Simulation summary

When CoFe (space group R-3m) is calculated with vdW-DF-C09, the electronic density of states near the Fermi level (within about 0.4 eV) is 0.924 states/eV per atom, the degree of spin polarisation around EF is -66.57 % and the maximum local spin moment is 2.704 μB. Measurements on CoFe (CuZn type, Pm-3m) find an ordered moment of 3 μB (for Fe, ordered state).

We ran DFT-LDA on a (010)-oriented surface of SrTeF6 (space group C2/m) (9.5 Å film) and found that its EA is 3.60 eV.

When Zn replacing Ga (Zn(Ga)) in D03 Fe3Ga (1 in 8) is calculated with DFT-LDA, the electronic density of states near the Fermi level (within about 0.4 eV) is 1.067 states/eV per atom, the degree of spin polarisation around EF is -29.67 %, the total spin moment per cell is 48.59 μB and the maximum local spin moment is 2.348 μB.

We ran DFT (PBEsol) on a (110)-oriented surface of VNiGa (space group I4mm) (3.8 Å film) and found that its electronic density of states near the Fermi level (within about 0.2 eV) is 1.159 states/eV per atom.

We ran HSE06 hybrid DFT on a (110)-oriented surface of Rh8Pt (space group I4/mmm) (11.4 Å film) and found that its work function is 5.22 eV.

When Hf2Zr2Ir2CoNi (space group P-4m2) is calculated with r2SCAN+rVV10 (remark: doubtful: it includes the strain energy of another functional's geometry), the formation energy referenced to the F-43m phases of HfZrIrCo and HfZrIrNi is 2.721 meV/atom.

When a (10-10)-oriented surface of Pt2Si3 (space group P6_3/mmc) (13.5 Å film) is calculated with DFT-LDA, the work function is 5.16 eV.

We ran HSE06 hybrid DFT on Sn substituting for Ga (10-fold site) in ScIr2Ga4 (space group R-3m) (1 in 16) and found that its substitution energy E_sub is 0.55 eV.

When the (001) surface of Zr2NiCu (space group P21/m) (5.9 Å film) is calculated with DFT (PBEsol), the work function is 3.24 eV.

We ran r2SCAN+rVV10 on Te substituting for Br (next to 1 Fe) in Cs3FeBr5 (space group I4/mcm) (1 in 20) and found that its total spin moment per cell is 17 μB and its maximum local spin moment is 3.695 μB.

When Au replacing Ni (Au(Ni)) in Mg2Ni3B (space group R-3m) (1 in 12) is calculated with r2SCAN meta-GGA, the substitution energy E_sub is 0.24 eV.

When Sn substituting for As in In7As2Sb5 (space group C2/m) (1 in 6) is calculated with r2SCAN meta-GGA (remark: doubtful), the substitution energy E_sub is 0.63 eV.